Computed values

* TlSmW₂O₈ in C2/c: r2SCAN (remark: without LO-TO splitting) highest zone-center phonon 928 cm⁻¹
* BaV3O8 in P-1: r2SCAN+U (remark: without LO-TO splitting) highest zone-center phonon 943 cm⁻¹
* Sr₂InTiS₅ in Cmc2₁: r2SCAN (remark: without LO-TO splitting) highest zone-center phonon 380 cm⁻¹
* EuMnSbF in P4/nmm: PBEsol+U (remark: without LO-TO splitting) highest zone-center phonon 250 cm⁻¹